First-principles data

anti-B-sesquioxide-type Mg₃N₂, (100) face, 15.3 Å thick film by r²SCAN → ionization energy 4.26 eV
ordered Sn₀.₅Ge₀.₅ (P6₃mc), (101̄0) face, H-terminated 7.5 Å slab by r²SCAN → ionization energy 4.65 eV
Sr₂Sc₂O₅ (C2/m), (110) face, 7.7 Å thick film by r²SCAN → ionization energy 4.01 eV
BaZnO2 (Pna21), (010) surface, 11.0 Å film by HSE → ionization energy 4.52 eV
HfZr₂S₃Te₃ (P1), 2D sheet, 3L by r2SCAN+D3(BJ) → ionization energy 5.12 eV
Sr2AgO2Br (R-3m), (11-20) surface, 6.0 Å film by WC → ionization energy 3.51 eV
BaAg₂GeS₄ (I222), (100) face, 10.0 Å thick film by mTASK (remark: doubtful: a label or description may not fit the structure that was computed) → ionization energy 5.23 eV
Cs₂NbSeCl₅ (I4mm), (100) face, 10.9 Å thick film by GGA-PBEsol → ionization energy 6.21 eV
Ag₂AlF₅, film, in (010) orientation,, film thickness ~14 Å, plane indexed on the ordered lattice, H replacing the outermost F atoms by HSE → ionization energy 6.53 eV
Cs₄BeP₂ (R3̄m), (112̄0) face, 14.9 Å thick film by HSE → ionization energy 2.46 eV
Pb₂Ti₃O₈ (C2/m), (110) face, 16.0 Å thick film by r²SCAN → ionization energy 5.45 eV
BaAgP (P6₃/mmc), (112̄0) face, 8.9 Å thick film by HSE → ionization energy 3.49 eV
Rb2KAt3 (P-3m1), (11-20) surface, 5.2 Å film by GGA-PBEsol → ionization energy 5.29 eV
ordered Ga₂Se₁.₅Te₁.₅ (Cm), (010) face, 6.1 Å thick film by r2SCAN+rVV10 → ionization energy 5.74 eV
Na₂Li₂SrP₂ (R3̄m), (112̄0) face, 8.8 Å thick film by rev-vdW-DF2 → ionization energy 3.71 eV
SrAuAs (P6̄m2), (112̄0) face, 4.4 Å thick film by r²SCAN → ionization energy 3.55 eV
CoPSe (Pbca), (001) face, 11.1 Å thick film by r²SCAN → ionization energy 5.07 eV
Pb₂SnSSe₂ (P3̄m1), (112̄0) face, 8.5 Å thick film by GGA-PBEsol → ionization energy 4.39 eV
KCdAs (P4/nmm), (100) face, 11.3 Å thick film by TASK → ionization energy 3.13 eV
Li₂MgTiO₄ (I4̄m2), (100) face, 6.0 Å thick film by HSEsol → ionization energy 6.63 eV
GeSi3 (Pmmn), (100) surface, 5.8 Å film, hydrogen-capped by HISS → ionization energy 5.42 eV
BeCN₂ (I4̄2d), (110) face, 8.1 Å thick film by HSEsol → ionization energy 7.43 eV
ordered Sr₀.₇₅Ca₀.₂₅S (P4/mmm), (110) face, 11.8 Å thick film by r²SCAN → ionization energy 4.79 eV
SrO₂ (Immm), (100) face, 6.3 Å thick film by HISS → ionization energy 4.53 eV